Calculated properties

| crystal | case | theory | remark | Zn 2p3/2 core ionization energy (relative to the vacuum level of the surface with no adsorbate, calibrated using one experimental peak) [eV] |
|---|---|---|---|---|
| amorphous InGaZnO4 with 6.9 OH groups/nm² | surface Zn atom (bonded to H and 3 O; 3.4 Å below the adsorbate-free surface's top heavy atom) beside intact adsorbed SiHCl3, adsorbed at a surface density of 0.86 × 10¹⁴ per cm² | PBEsol ΔSCF on r²SCAN+rVV10 geometries | its lab check passed, but had no case like this; one small patch, and a learned potential made the glass; the surface is metastable, as it has a lower form; its calibration, in a metal, may not carry over; at best metastable, as a reacted form is lower; a bond of the surface opens | 1025.98 |
| hydroxylated wurtzite ZnO(0001), with 5.6 bridging OH per nm² | surface Zn atom (bonded to 4 O; 1.2 Å below the adsorbate-free surface's top heavy atom; one of 2 alike) beside the adsorbed product of the step O-H* + ZnEt2 → O-ZnEt* + C2H6, coverage 0.92 per nm² | HSE06 ΔSCF on r²SCAN+rVV10 geometries | its lab check passed, but had no case like this; the slab has an unscreened polarization field; the slab's own field lowers the top's lines by roughly 0.2 eV against the substrate's; its calibration, in a metal, may not carry over; the product may have lower forms | 1024.46 |